Simulation summary

Compound & System & Theory & Remark & Initial-state O 1s binding energy relative to the average for oxygen in the defect-free film [eV] & Initial-state O 1s core-level shift (CLS) from the same atom's binding energy in the pristine structure [eV] \\
\hline
amorphous In-Zn oxide (In:Zn = 1:3) & O atom (bonded to 1 In and 3 Zn; 3.51 Å from the defect) (the higher in shift of 2 such) at an O vacancy (charge +2; the missing O was bonded to 2 In and 2 Zn; nearest metals Zn at 1.8 Å, Zn at 2.4 Å, In at 2.6 Å, Zn at 2.6 Å and In at 2.7 Å) & r2SCAN meta-GGA & not checked against measurements; a learned potential made the glass; without the cell's charged background, about 0.2 eV higher per unit of positive charge; with the core hole its sign may differ & -0.17 & -0.03 \\